DFT results

trigonal Hf$_{4}$ZrS$_{10}$ (space group P$\bar{3}$m1), neutral S vacancy (V$_{S}$) (site 2 of 5), 60-atom host supercell, chemical potentials taken from the elemental phases / r²SCAN (remark: doubtful: it includes the strain energy of another functional's geometry) / formation energy 4.4 eV
trigonal WAlN$_{2}$ (11$\bar{2}$0) (space group P3m1), d$_{slab}$ = 7.5 Å / GGA-PBEsol / surface energy 1.8 J/m²
YRhAu2 (space group I4/mmm), (100) surface, 8.0 Å film / GGA-PBEsol / density of states within about 0.2 eV of the Fermi level 0.542 states/eV per atom
orthorhombic HfSnGe$_{2}$O$_{8}$ (space group Imm2), neutral Sn-on-Ge antisite defect (Sn$_{Ge}$) (site 1 of 2), simulation box of 36 atoms / r²SCAN / mean outward shift of the defect site's first shell of neighbours 0.110 Å / largest shift of a host atom 0.155 Å